Calculated properties

N<sub>2</sub>WZr (space group P-6m2, No. 187) | DFT-PBEsol | volume 12.6 Å³ per atom
ordered W<sub>0.5</sub>Mo<sub>0.5</sub>Si<sub>2</sub> (space group C2/m, No. 12) | DFT-PBEsol | volume 13.4 Å³ per atom
zircon-type AsO<sub>4</sub>Sc | DFT-PBE | volume 12.0 Å³ per atom
CoFe<sub>2</sub> (space group Cmmm, No. 65) | DFT (LDA) | volume 10.6 Å³ per atom